Ag2HgI4 in P-42m by TASK => calculated TASK lowest direct band gap minus fundamental band gap 0.10 eV
irarsite (IrAsS) in P213 by TASK => calculated TASK lowest direct band gap minus fundamental band gap 0.45 eV
ZnK2Br4 in P21 by TASK => calculated TASK lowest direct band gap minus fundamental band gap 0.00 eV
Li4Na2Br3Cl3 in P1 by TASK => calculated TASK lowest direct band gap minus fundamental band gap 0.00 eV
Rb3Sn2F7 in Fmm2 by TASK => calculated TASK lowest direct band gap minus fundamental band gap 0.00 eV
GaAgGeSe4 in I-4 by TASK => calculated TASK lowest direct band gap minus fundamental band gap 0.11 eV
V2BeO6 in C2 by TASK => calculated TASK lowest direct band gap minus fundamental band gap 0.05 eV
ZnMgNBr in I212121 by TASK => calculated TASK lowest direct band gap minus fundamental band gap 0.08 eV
GaInBeSe4 in I-4 by TASK => calculated TASK lowest direct band gap minus fundamental band gap 0.00 eV
Au2ZnBr4 in Ima2 by TASK => calculated TASK lowest direct band gap minus fundamental band gap 0.28 eV
Rb3YF6 in R3 by TASK => calculated TASK lowest direct band gap minus fundamental band gap 0.07 eV
VCdLiO4 in Pc by TASK => calculated TASK lowest direct band gap minus fundamental band gap 0.07 eV